Computed values

Task: estimate the r²SCAN+rVV10 result for zinc-blende MgSe [F-43m, cubic].
Answer: density 3.29 g/cm3 and cohesive energy per atom 3.71 eV/atom
In experiments on MgSe (phase not stated), the cohesive energy is 662 kJ/mol (heats of formation). In experiments on MgSe (rock salt, Fm-3m), the density is 4.21 g/cm³.

Task: estimate the evGW0 from r²SCAN result for chalcopyrite CdSnSb2.
Answer: evGW0 direct band gap 0.30 eV

Q: What does r2SCAN give for the (001) surface of Rb2Zr3Te6 [C2/m, monoclinic]?
A: The Ead (intact N2, r2SCAN) is -0.12 eV.

Task: estimate the r²SCAN+rVV10 result for Ca(N3)2 [Fddd, orthorhombic].
Answer: density 2.29 g/cm3, ΔE vs. competing phases 65 meV/atom and cohesive energy per atom 4.69 eV/atom
Measurements on Ca(N3)2 (Fddd) find a density of 2.2 g/cm³.

Task: estimate the r²SCAN+rVV10 result for a neutral Ag vacancy in Ag4SnTe5 [I4/m] (Ag-rich).
Answer: formation energy E_f 0.6 eV

Q: What does HSE06 give for HfV2O6 [Pbcn, orthorhombic]?
A: The calculated minimum direct band gap is 2.20 eV, the density is 6.84 g/cm3 and the ΔE vs. competing phases is 30 meV/atom.

Q: What does r2SCAN give for Co3AlSi5 [C2/c]?
A: The density is 4.94 g/cm3, the ΔE vs. competing phases is 32 meV/atom, the cohesive energy per atom is 4.95 eV/atom and the density of states at the Fermi level is 0.43 per eV per atom.

Task: estimate the the study of doping limits (r²SCAN+rVV10, against HSE06's band edges) result for alpha-GeSe [Pnma].
Answer: n-type pinning energy below the CBM 0.45 eV